Simulation summary

compound & space group & theory & theoretical band gap [eV] \\
\hline
Mg11Mn2O13 & Immm & r2SCAN+U & 3.31 \\